Simulation summary

We ran RPBE//r2SCAN+rVV10 on the ligand transfer F* + Ga(NMe2)3 → NMe2* + GaF(NMe2)2, which hands NMe2 to a top Hf atom (originally bonded to 5 F and 3 O) on fluorinated monoclinic HfO₂(1̄11) surface at a F coverage of 18.3 nm⁻² (surface area of 1.31 nm² per cell) (remark: not checked against measurements; the starting site has a lower form; the surface is metastable, as it has a lower form) and found that its E_ads before reaction (negative = bound) is 0.64 eV, its reaction energy ΔE = E(separated products) − E(separated reactants) is 0.57 eV, its ΔE_rxn (separated reactants → adsorbed products, before desorption) is -0.45 eV, its E_des of the gaseous product is 1.02 eV and its E_rxn for the most stable form of the surface found, isolated reactants to isolated products is 0.39 eV. When an O vacancy holding one H (charge 0; as H on metal; the missing O was bonded to 3 Ga; nearest metals Ga at 1.6 Å, Ga at 1.8 Å, Ga at 2.0 Å, Ga at 3.2 Å and Ga at 3.4 Å) in glassy Ga₂O₃ is calculated with r²SCAN (remark: not checked against measurements; a learned potential made the glass; this form is never the stable one in HSE06), the standard deviation of the full EPR spectrum due to In, Ga and H hyperfine splittings is 80.9 mT, the standard deviation σ of the entire In, Ga and H hyperfine pattern in ESR after removing the nucleus with the largest contribution is 63.4 mT and the fractional spin participation ratio in a supercell of approximately 180 atoms is 0.048. When an O atom (bonded to 1 Ga and 3 Zn; 2.56 Å from the defect) at interstitial H (charge -1; as H on metal; nearest metals Zn at 1.7 Å, Zn at 1.9 Å, Zn at 2.3 Å, Zn at 2.8 Å and Zn at 3.0 Å) in amorphous Ga-Zn mixed oxide with a molar Ga-to-Zn ratio of 1:1 is calculated with r²SCAN (remark: not checked against measurements; a learned potential made the glass; usually not the lowest form at this charge; includes a lasting rearrangement of the glass; without the cell's charged background, about 0.2 eV higher per unit of positive charge; with the core hole its sign may differ), the initial-state oxygen 1s core-electron binding energy minus its mean value in the film without defects is 0.20 eV and the initial-state chemical shift of the O 1s XPS binding energy from the same atom's defect-free value is -0.26 eV. When an O atom (neighbours Ga at 1.87 Å (which has 3 O), Zn at 1.93 Å (4 O), In at 2.19 Å (5 O), In at 2.63 Å (4 O); 2.85 Å from the defect) at an O vacancy (charge +1; the missing O was bonded to 2 In and 1 Ga; nearest metals Ga at 1.8 Å, In at 2.1 Å, Zn at 3.3 Å, In at 3.5 Å and In at 3.7 Å) in low-density amorphous InGaZnO₄ (4.75 g/cm³) is calculated with r²SCAN (remark: a learned potential made the glass; this form is never the stable one in HSE06), the Ns↑ − Ns↓ in the atom's PAW sphere is 0.010 electrons and the atomic p spin population (PAW sphere) is 0.087 electrons. When the reaction HF(g) → HF(surface, split or whole) on F-capped α-cristobalite SiO₂ (101) facet (4.9 F per nm² before adsorption) loaded with 0.6 adsorbed HF per nm² (surface area of 1.63 nm² per cell) is calculated with r2SCAN+rVV10 (remark: not checked against measurements; a rebuilt layer, which a real surface needn't reach), the mean reaction energy between zero coverage and this coverage is -0.48 eV. When the product complex of the gas-phase ligand exchange Ti(N(CH3)2)4 + AlH3 → TiH(N(CH3)2)3 + AlH2(N(CH3)2) (singlet spin state) is calculated with ωB97X-D3(BJ), the Ti–N separation for the bond that undergoes scission in the reaction is 2.22 Å, the Mayer bond order of the reaction's scissile Ti–N bond is 0.45, the Al–H separation for the bond that undergoes scission in the reaction is 3.97 Å, the Mayer bond order of the reaction's scissile Al–H bond is 0.00, the Ti–H separation for the bond created by the reaction is 1.71 Å and the Mayer bond index of the Ti-H bond that the reaction creates is 0.97. When P2* → 2 P* on Si-terminated tetragonal WSi₂(112) is calculated with harmonic transition-state theory on optB88-vdW//rev-vdW-DF2 (remark: the same calculation in rev-vdW-DF2 missed its lab check on barriers; the surface itself rearranges), the log₁₀ of the forward rate constant kf (s⁻¹) at 200 °C is 8.9, the log₁₀ of the forward rate constant kf (s⁻¹) at 300 °C is 9.5, the log₁₀ of the forward rate constant kf (s⁻¹) at 400 °C is 10.0 and the log₁₀(k_−1/s⁻¹), reverse step, per site with θ = 1 for each reacting adsorbate, T = 300 °C is 6.9. When gaseous Sn(SiH3)⁺ (singlet, cation of: (silyl)tin) is calculated with ωB97X-D3(BJ), the Sn Hirshfeld charge is 0.85 e and the q_Hirshfeld(SiH3) is 0.15 e. When the gas-phase reaction GaF3(PMe3) → GaF3 + PMe3 is calculated with PBE0-D3(BJ) (remark: this method missed its lab check), the bond dissociation enthalpy (BDE) at 298 K is 166.2 kJ/mol and the entropy of reaction, ΔS_rxn (T = 298 K, P = 1 bar) is 145 J/(mol K). We ran r²SCAN on a-InGaZnO (In:Ga:Zn = 1:2:1) with one O atom replaced by Cl (oxygen position formerly bound to two gallium atoms at 1.84 and 1.93 Å, indium at 2.10 Å and zinc at 2.30 Å) (remark: a learned potential made the glass; not checked against measurements; one site in one model; includes a lasting rearrangement of the glass) and found that its ΔE_rxn of O vacancy filling (½Cl₂ reference, charge 0 → +1, EF = EC, negative when favored) is -1.42 eV and its ΔE_rxn of O vacancy filling (½Cl₂ reference, charge +2 → +1, EF = EC, negative when favored) is -1.65 eV. We ran rev-vdW-DF2 on the reaction CH2NH2* → CH2* + NH2* on Si-terminated Mo3Si(110) (remark: this method missed its lab check) and found that its ETS − EIS, with the adsorbed reactant as initial state is 1.23 eV. When the reaction SiH3CH3(g) → SiH2CH3* + H* (dissociative adsorption) at the two atoms of one dimer (bare Ge and bare Ge) on bare Si(001)-2×1 slab with Ge substituted for all Si in the three topmost layers (A = 2.36 nm² per surface cell) is calculated with rev-vdW-DF2//r2SCAN+rVV10 (remark: r2SCAN+rVV10 missed its lab check on barriers), the surface reaction barrier from the adsorbed reactant, E_act is 0.68 eV, the ETS relative to separated reactants is 0.31 eV, the reverse activation barrier Ea(rev) is 1.53 eV and the overall kinetic barrier (largest cumulative energy climb between any state and a later one) is 0.68 eV. We ran RPBE on rescaled PBEsol geometries on cubic ruthenium monoaluminide(110) in Pm3̄m, no. 221 (without surface reconstruction) (remark: not checked against measurements) and found that its γ_surf is 2.06 J/m^2. We ran r2SCAN on r2SCAN+rVV10 geometries on a Ru atom (in H2O4Ru; bonded to 4 O, and to 3 Si of the surface) of reacted RuO4 (split into Ru (on Si), 2 × OH (with H from the slab, on Si) and 2 × O (on Si)) on Si(111):H with a single H on every topmost Si atom (surface coverage 0.87 nm⁻²) (remark: other products may be lower) and found that its Bader atomic charge q(Ru) in the electronic ground state is 0.22 e. When S substituting for Si at the Σ11 (113)[1-10] symmetric tilt grain boundary in fluorite CoSi2 (one solute atom per 0.94 nm²) is calculated with RPBE (remark: not checked against measurements), the energy of the solute at its most stable segregation site minus that on a substitutional site in bulk CoSi₂ is -0.36 eV. When the gas-phase dissociative electron attachment e⁻ + InPhCl2 → InPhCl + Cl⁻ is calculated with r2SCAN-D4//ωB97X-D3(BJ) (remark: not checked against measurements), the 0 K thermochemical limit for the reaction is 0.32 eV.